According to r2SCAN+rVV10, K7O2IBr2 (I4/mmm) has a minimum K–O interatomic distance of 2.52 Å, a minimum K–Br interatomic distance of 3.29 Å and a minimum K–I interatomic distance of 3.66 Å.

According to r2SCAN+rVV10 shifted to the HSE06 gap, InScZnSe3 (#11) has a n (λ = 589 nm, E at 44° to a) of 3.22, a n (λ = 589 nm, E at 23° to c) of 3.24 and a refractive index nb at 589 nm of 3.30.